First-principles data

* amorphous Hf64Sr36 oxide: r²SCAN+rVV10 (remark: a learned potential made the glass) harmonic heat capacity (500 K) 0.348 J/(g K), harmonic heat capacity (600 K) 0.358 J/(g K)
* amorphous zirconium strontium oxide (Sr/(Zr+Sr) = 0.05): r²SCAN+rVV10 (remark: a learned potential made the glass) harmonic heat capacity (500 K) 0.540 J/(g K), harmonic heat capacity (600 K) 0.557 J/(g K)
* amorphous Zr67Y33: DFT (r2SCAN) (remark: a learned potential made the glass; some cells are partly ordered) harmonic heat capacity (100 K) 0.214 J/(g K), harmonic heat capacity (150 K) 0.245 J/(g K), harmonic heat capacity (200 K) 0.257 J/(g K), harmonic heat capacity (250 K) 0.264 J/(g K), harmonic heat capacity (300 K) 0.267 J/(g K), harmonic heat capacity (400 K) 0.271 J/(g K)
* amorphous Si-Al-O-N (cation ratio Si:Al = 62:38, N/(N+O) = 0.62): r²SCAN+rVV10 (remark: a learned potential made the glass) harmonic heat capacity (500 K) 0.977 J/(g K), harmonic heat capacity (600 K) 1.04 J/(g K)
* amorphous In-Sn-Ga-O (cation ratio In:Sn:Ga = 75:15:10): r²SCAN+rVV10 (remark: a learned potential made the glass) harmonic heat capacity (100 K) 0.165 J/(g K), harmonic heat capacity (150 K) 0.240 J/(g K), harmonic heat capacity (200 K) 0.298 J/(g K), harmonic heat capacity (250 K) 0.340 J/(g K), harmonic heat capacity (300 K) 0.370 J/(g K), harmonic heat capacity (400 K) 0.407 J/(g K)
* amorphous (Ga$_{0.64}$In$_{0.36}$)$_2$O$_3$: r²SCAN+rVV10 (remark: a learned potential made the glass) harmonic heat capacity (500 K) 0.507 J/(g K), harmonic heat capacity (600 K) 0.524 J/(g K)
* amorphous hafnium aluminum oxide (Al/(Hf+Al) = 0.18): r²SCAN+rVV10 (remark: a learned potential made the glass) harmonic heat capacity (100 K) 0.119 J/(g K), harmonic heat capacity (150 K) 0.180 J/(g K), harmonic heat capacity (200 K) 0.229 J/(g K), harmonic heat capacity (250 K) 0.267 J/(g K), harmonic heat capacity (300 K) 0.295 J/(g K), harmonic heat capacity (400 K) 0.331 J/(g K)
* amorphous Zn-In-Sn-O (cation ratio Zn:In:Sn = 64:18:18): r²SCAN+rVV10 (remark: a learned potential made the glass) harmonic heat capacity (500 K) 0.496 J/(g K), harmonic heat capacity (600 K) 0.509 J/(g K)
* amorphous titanium germanium oxide (Ge/(Ti+Ge) = 0.33): r²SCAN+rVV10 (remark: a learned potential made the glass) harmonic heat capacity (500 K) 0.737 J/(g K), harmonic heat capacity (600 K) 0.768 J/(g K)
* amorphous Zn-In-Ga-O (cation ratio Zn:In:Ga = 43:30:27): r²SCAN+rVV10 (remark: a learned potential made the glass) harmonic heat capacity (500 K) 0.507 J/(g K), harmonic heat capacity (600 K) 0.522 J/(g K)
* amorphous Si39Hf37Al24 oxide: r²SCAN+rVV10 (remark: a learned potential made the glass) harmonic heat capacity (100 K) 0.161 J/(g K), harmonic heat capacity (150 K) 0.247 J/(g K), harmonic heat capacity (200 K) 0.318 J/(g K), harmonic heat capacity (250 K) 0.375 J/(g K), harmonic heat capacity (300 K) 0.421 J/(g K), harmonic heat capacity (400 K) 0.486 J/(g K)
* amorphous Zn-Ga-In-O (cation ratio Zn:Ga:In = 41:32:27): r²SCAN+rVV10 (remark: a learned potential made the glass) harmonic heat capacity (100 K) 0.205 J/(g K), harmonic heat capacity (150 K) 0.293 J/(g K), harmonic heat capacity (200 K) 0.359 J/(g K), harmonic heat capacity (250 K) 0.408 J/(g K), harmonic heat capacity (300 K) 0.444 J/(g K), harmonic heat capacity (400 K) 0.488 J/(g K)
* amorphous As–Sb–Te–Se (8 at.% As, 18 at.% Sb, 47 at.% Te and 27 at.% Se): r²SCAN+rVV10 (remark: a learned potential made the glass) harmonic heat capacity (100 K) 0.185 J/(g K), harmonic heat capacity (150 K) 0.206 J/(g K), harmonic heat capacity (200 K) 0.215 J/(g K), harmonic heat capacity (250 K) 0.220 J/(g K), harmonic heat capacity (300 K) 0.222 J/(g K), harmonic heat capacity (400 K) 0.225 J/(g K)
* amorphous In45Sn40W15 oxide: r²SCAN+rVV10 (remark: a learned potential made the glass) harmonic heat capacity (500 K) 0.413 J/(g K), harmonic heat capacity (600 K) 0.427 J/(g K)
* amorphous Ni81B19: DFT (r2SCAN) (remark: a learned potential made the glass) harmonic heat capacity (500 K) 0.476 J/(g K), harmonic heat capacity (600 K) 0.484 J/(g K)
* amorphous TaGaTiNbO$_x$ (Ta:Ga:Ti:Nb = 58:19:16:7): r²SCAN+rVV10 (remark: a learned potential made the glass) harmonic heat capacity (500 K) 0.420 J/(g K), harmonic heat capacity (600 K) 0.436 J/(g K)
* amorphous tantalum tungsten oxide (W/(Ta+W) = 0.15): r²SCAN+rVV10 (remark: a learned potential made the glass) harmonic heat capacity (100 K) 0.131 J/(g K), harmonic heat capacity (150 K) 0.190 J/(g K), harmonic heat capacity (200 K) 0.235 J/(g K), harmonic heat capacity (250 K) 0.269 J/(g K), harmonic heat capacity (300 K) 0.295 J/(g K), harmonic heat capacity (400 K) 0.330 J/(g K)
* amorphous SiN (atomic ratio Si:N = 45:55, 3.076 g/cc): r²SCAN+rVV10 (remark: a learned potential made the glass) harmonic heat capacity (500 K) 0.955 J/(g K), harmonic heat capacity (600 K) 1.02 J/(g K)
* amorphous W–Co–Si (56 at.% W, 39 at.% Co and 5 at.% Si): DFT (r2SCAN) (remark: a learned potential made the glass; some cells are partly ordered) harmonic heat capacity (100 K) 0.123 J/(g K), harmonic heat capacity (150 K) 0.154 J/(g K), harmonic heat capacity (200 K) 0.170 J/(g K), harmonic heat capacity (250 K) 0.178 J/(g K), harmonic heat capacity (300 K) 0.183 J/(g K), harmonic heat capacity (400 K) 0.188 J/(g K)
* amorphous Ta–Ti–Ni (48 at.% Ta, 31 at.% Ti and 21 at.% Ni): DFT (r2SCAN) (remark: a learned potential made the glass) harmonic heat capacity (100 K) 0.146 J/(g K), harmonic heat capacity (150 K) 0.179 J/(g K), harmonic heat capacity (200 K) 0.195 J/(g K), harmonic heat capacity (250 K) 0.203 J/(g K), harmonic heat capacity (300 K) 0.207 J/(g K), harmonic heat capacity (400 K) 0.212 J/(g K)
* amorphous SnGaO$_x$ (Sn:Ga = 72:28): r²SCAN+rVV10 (remark: a learned potential made the glass) harmonic heat capacity (500 K) 0.470 J/(g K), harmonic heat capacity (600 K) 0.487 J/(g K)
* amorphous germanium silicon oxide (Si/(Ge+Si) = 0.45): r²SCAN+rVV10 (remark: a learned potential made the glass; the cells have voids) harmonic heat capacity (100 K) 0.236 J/(g K), harmonic heat capacity (150 K) 0.348 J/(g K), harmonic heat capacity (200 K) 0.439 J/(g K), harmonic heat capacity (250 K) 0.514 J/(g K), harmonic heat capacity (300 K) 0.575 J/(g K), harmonic heat capacity (400 K) 0.665 J/(g K)
* amorphous Fe–Si–B (68 at.% Fe, 20 at.% Si and 12 at.% B): DFT (r2SCAN) (remark: a learned potential made the glass; some cells are partly ordered) harmonic heat capacity (100 K) 0.235 J/(g K), harmonic heat capacity (150 K) 0.344 J/(g K), harmonic heat capacity (200 K) 0.410 J/(g K), harmonic heat capacity (250 K) 0.451 J/(g K), harmonic heat capacity (300 K) 0.478 J/(g K), harmonic heat capacity (400 K) 0.508 J/(g K)
* amorphous Ge15P15Se35Te35: r²SCAN+rVV10 (remark: a learned potential made the glass) harmonic heat capacity (500 K) 0.278 J/(g K), harmonic heat capacity (600 K) 0.280 J/(g K)
* amorphous TiTaTeO$_x$ (Ti:Ta:Te = 51:24:25): r²SCAN+rVV10 (remark: a learned potential made the glass) harmonic heat capacity (100 K) 0.176 J/(g K), harmonic heat capacity (150 K) 0.267 J/(g K), harmonic heat capacity (200 K) 0.338 J/(g K), harmonic heat capacity (250 K) 0.392 J/(g K), harmonic heat capacity (300 K) 0.431 J/(g K), harmonic heat capacity (400 K) 0.483 J/(g K)
* amorphous Si-Ba-Al-O-N (cation ratio Si:Ba:Al = 75:15:10, N/(N+O) = 0.16): r²SCAN+rVV10 (remark: a learned potential made the glass; the cells have voids) harmonic heat capacity (500 K) 0.758 J/(g K), harmonic heat capacity (600 K) 0.804 J/(g K)
* amorphous HfTiTaZrO$_x$ (Hf:Ti:Ta:Zr = 54:22:13:11): r²SCAN+rVV10 (remark: a learned potential made the glass) harmonic heat capacity (500 K) 0.390 J/(g K), harmonic heat capacity (600 K) 0.404 J/(g K)
* amorphous silicon strontium oxide (Sr/(Si+Sr) = 0.08): r²SCAN+rVV10 (remark: a learned potential made the glass) harmonic heat capacity (100 K) 0.258 J/(g K), harmonic heat capacity (150 K) 0.396 J/(g K), harmonic heat capacity (200 K) 0.512 J/(g K), harmonic heat capacity (250 K) 0.609 J/(g K), harmonic heat capacity (300 K) 0.692 J/(g K), harmonic heat capacity (400 K) 0.817 J/(g K)
* amorphous Zr–W (62 at.% Zr and 38 at.% W): DFT (r2SCAN) (remark: a learned potential made the glass) harmonic heat capacity (100 K) 0.145 J/(g K), harmonic heat capacity (150 K) 0.171 J/(g K), harmonic heat capacity (200 K) 0.181 J/(g K), harmonic heat capacity (250 K) 0.187 J/(g K), harmonic heat capacity (300 K) 0.190 J/(g K), harmonic heat capacity (400 K) 0.193 J/(g K)
* amorphous silicon titanium oxide (Si$_{0.79}$Ti$_{0.21}$O$_2$): r²SCAN+rVV10 (remark: a learned potential made the glass; the cells have voids) harmonic heat capacity (500 K) 0.928 J/(g K), harmonic heat capacity (600 K) 0.986 J/(g K)
* amorphous Hf67Ga27Zr6 oxide: r²SCAN+rVV10 (remark: a learned potential made the glass) harmonic heat capacity (100 K) 0.130 J/(g K), harmonic heat capacity (150 K) 0.194 J/(g K), harmonic heat capacity (200 K) 0.245 J/(g K), harmonic heat capacity (250 K) 0.283 J/(g K), harmonic heat capacity (300 K) 0.310 J/(g K), harmonic heat capacity (400 K) 0.346 J/(g K)
* amorphous Si71H24B5 at 1.995 g/cm³: r²SCAN+rVV10 (remark: a learned potential made the glass; the alloy has partly unmixed) harmonic heat capacity (100 K) 0.319 J/(g K), harmonic heat capacity (150 K) 0.500 J/(g K), harmonic heat capacity (200 K) 0.645 J/(g K), harmonic heat capacity (250 K) 0.752 J/(g K), harmonic heat capacity (300 K) 0.830 J/(g K), harmonic heat capacity (400 K) 0.930 J/(g K)